First-principles data

Within r²SCAN, ZrSc₃ (space group Pmm2) is found to have a mean net atomic charge of Sc from Bader analysis of 0.78 e and a mean net atomic charge of Zr from Bader analysis of -2.22 e.
AlGaCa (space group C2/m) was studied in r²SCAN, where its orbital-resolved DOS at EF for Ca 3d (eV⁻¹ per Ca atom) equals 0.27, its orbital-resolved DOS at EF for Ga 4s (eV⁻¹ per Ga atom) equals 0.068, its orbital-resolved DOS at EF for Ga 4p (eV⁻¹ per Ga atom) equals 0.20 and its orbital-resolved DOS at EF for Al 3p (eV⁻¹ per Al atom) equals 0.19.
AuAg₄Pt (space group P4/mmm) was studied in r²SCAN, where its spectral reflectance R(λ) at 450 nm equals 57 %, its spectral reflectance R(λ) at 550 nm equals 67 %, its spectral reflectance R(λ) at 633 nm equals 75 % and its spectral reflectance R(λ) at 650 nm equals 75 %.
Ag3Al (space group Imm2) was studied in r²SCAN, where its unscreened Drude plasma frequency ħω_p equals 7.53 eV, its smallest principal Drude plasma energy ħω_p equals 7.29 eV, its plasmonic figure of merit −ε′/ε″ at 633 nm equals 1.1, its solar energy absorption of an opaque layer equals 25 %, its daylight transmission at 10 nm thickness equals 30 % and its spectral extent of optical hyperbolicity equals 0.00 eV.
Within r²SCAN, CdRuGd₄ (space group F-43m) is found to have a V/N of 26.8 Å3/atom.
Within r²SCAN, Al₂Pt₃Mg₂ (space group R-3m) is found to have a V/N of 16.3 Å3/atom.
Within r²SCAN, ZrW₂O₈ (zirconium tungstate) (space group Pmn2₁) is found to have an elastic constant C11 of 127 GPa, an elastic constant C12 of 63.7 GPa, an elastic constant C13 of 48.4 GPa, an elastic constant C22 of 93.0 GPa, an elastic constant C23 of 52.8 GPa and an elastic constant C33 of 136 GPa.
Within r2SCAN+rVV10, PuTlGeS₄ (space group P-1) is found to have an effective mass of holes at 15° to the ac-plane normal of 13 m_e and an effective hole mass along a direction 15° from the a axis of 47 m_e.